Calculated properties

r²SCAN gives Y4Ru3Rh in Pmmm an elastic stiffness C11 of 210 GPa, an elastic stiffness C12 of 73.4 GPa, an elastic stiffness C13 of 73.4 GPa, an elastic stiffness C22 of 181 GPa, an elastic stiffness C23 of 101 GPa and an elastic stiffness C33 of 182 GPa. r²SCAN gives Na7Al3O8 in P-1 a shear modulus μ of 39.3 GPa, a Young's modulus of elasticity of 98.9 GPa, a transverse contraction ratio of 0.26, a D_calc of 2.68 g/cm3, a hydrostatic bulk modulus of 66.9 GPa and an A^U of 0.38. r²SCAN gives TaMnRuAl in F-43m a DOS at EF with SOC of 0.50 per eV per atom and a binding energy per atom relative to free atoms (SOC included) of 5.56 eV/atom. r²SCAN predicts that Pd6Ag5Al in Cmmm has a real part of the dielectric function at 633 nm of -9.0 and an imaginary permittivity ε″ at 633 nm of 17. r2SCAN+U predicts that Ba₄SrFe₅O₁₅ in #123 has a free-carrier plasma frequency of 2.84 eV, an RMS Fermi velocity of 5.14 ×10⁵ m/s, a λ × ρ0 of 34.6 ×10⁻¹⁶ Ω m², a smallest principal plasma frequency of 2.05 eV, a largest principal value of ωp of 3.16 eV and a ρλ along the most favorable axis of 28.9 ×10⁻¹⁶ Ω m². r2SCAN+U gives LiPbCrO₄ in #74 a Li–O nearest-neighbor distance of 1.94 Å, a Cr–O nearest-neighbor distance of 2.01 Å and a Pb–O nearest-neighbor distance of 2.17 Å. r²SCAN gives PtRhSnO₆ in #102 a number of 5p electrons per tin atom in filled states of 0.8, an occupied Sn 5p band center relative to the valence band maximum of -5.43 eV, a number of 2p electrons per oxygen atom in filled states of 4.9 and an occupied O 2p band center relative to the valence band maximum of -4.11 eV. r²SCAN predicts that Hf₂Ru₃Ga₂ in #12 has a mean Hf Bader volume of 13.0 Å^3, a mean Ru Bader volume of 19.4 Å^3 and a mean Ga Bader volume of 14.2 Å^3. r²SCAN gives MgNi₄Sn₆ in #121 (remark: metallic, and in good metals electrons carry most of the heat) a B/G of 2.88, a P-wave velocity VP of 4.20 km/s, a shear wave velocity of 2.04 km/s, a Debye-averaged speed of sound of 2.30 km/s, a ΘD of 256 K and an amorphous limit of the lattice thermal conductivity of 0.65 W/mK. r²SCAN predicts that YNi₃Cu₂ in #191 has a Ni–Cu nearest-neighbor distance of 2.42 Å and an Y–Cu nearest-neighbor distance of 2.84 Å. r2SCAN+rVV10 gives Cs₃AsS₄ in #217 an electron DOS mass mde of 1.2 m0, an effective density of states in the conduction band at 300 K of 3.4e+19 per cm³, a splitting between the lowest and second-lowest conduction bands of 1.90 eV, a hole mass of 3.7 m0, a DOS effective mass m*_DOS (holes) of 6.7 m0 and a valence-band effective DOS at 300 K of 4.4e+20 per cm³. r2SCAN+rVV10 gives PdTe₄ in #53 a ρλ product along the least favorable axis of 49.5 ×10⁻¹⁶ Ω m².